crystal, space group, theory, density of states within about 0.4 eV of the Fermi level [states/eV per atom]
trigonal TaSiCSn, P3m1, DFT (PBE), 0.707